Simulation summary

When the reaction Ru(Me-amd)2(CO)2* → Ru(Me-amd)2(CO)* + CO* on Ru(0001) (Me-amd: N,N'-dimethylacetamidinate) is calculated with harmonic transition-state theory on optB88-vdW//rev-vdW-DF2 (remark: the same calculation in rev-vdW-DF2 missed its lab check on barriers), the 200 °C forward rate constant, log10(k/s⁻¹) is 8.3, the 300 °C forward rate constant, log10(k/s⁻¹) is 9.0, the 400 °C forward rate constant, log10(k/s⁻¹) is 9.5, the log10 kb (s⁻¹ per site, unit coverages) at 300 °C is -2.0 and the log10 of the reactive uptake coefficient per gas-surface collision at T = 300 °C is 0.0.
When the CH3C(CH)CH2* + O* → CH3C(CH)CH* + OH* step on the (110) surface of Mo is calculated with harmonic transition-state theory on RPBE//rev-vdW-DF2, the log10(kf/s⁻¹) at 200 °C, per site at unit coverages is -0.2, the log10(kf/s⁻¹) at 300 °C, per site at unit coverages is 2.1, the log10(kf/s⁻¹) at 400 °C, per site at unit coverages is 3.8 and the log10 kb (s⁻¹ per site, unit coverages) at 300 °C is 7.7.